{"formula": "Sc4GeS2", "sg": "P21/m", "case": "neutral Sc-on-Ge antisite, 28-atom cell, from the pure elements", "xc": "PBEsol", "formation energy [eV]": 3.5}
{"formula": "AlAgPtRu", "sg": "F-43m, No. 216", "case": "Ru_Pt^{×}, 32-atom cell, from the pure elements", "xc": "PET-OMAD-S (machine-learned potential)", "formation energy [eV]": 1.5}